DFT results

We ran r2SCAN+rVV10 on Sr₂PdAu₃Sb₄ [P-4m2] and found that its average QTAIM atomic volume of Sr is 20.2 Å3, its average QTAIM atomic volume of Pd is 22.2 Å3, its average QTAIM atomic volume of Au is 26.8 Å3 and its average QTAIM atomic volume of Sb is 26.4 Å3.

When K₅H₄Br [R-3m] is calculated with r2SCAN + spin-orbit coupling, the hole-band spin splitting is 0.00 meV, the valence-band spin-splitting strength α_v is 0.00 eV Å, the spin splitting of the conduction band is 0.00 meV and the SOC-induced spin-splitting parameter α (conduction band) is 0.00 eV Å.

When ZrTi2Pt9 [P4/mmm] is calculated with r2SCAN (remark: metallic, and in good metals electrons carry most of the heat), the K/G is 2.16, the longitudinal wave speed c_L is 4.85 km s⁻¹, the transverse elastic wave velocity v_t is 2.59 km s⁻¹, the Debye sound velocity v_D is 2.89 km s⁻¹, the T_D is 346 K and the minimum lattice thermal conductivity is 0.90 W/(m·K).

We ran r2SCAN on SrLa₂WO₇ [P2₁/c] and found that its electron DOS mass m_de is 4.9 mₑ, its effective density of states for electrons at T = 300 K is 2.7e+20 cm^-3, its energy offset of the second conduction band from the first is 0.00 eV, its hole effective mass is 7.3 mₑ, its density-of-states mass m_d* for holes is 8.4 mₑ and its valence-band effective DOS at 300 K is 6.1e+20 cm^-3.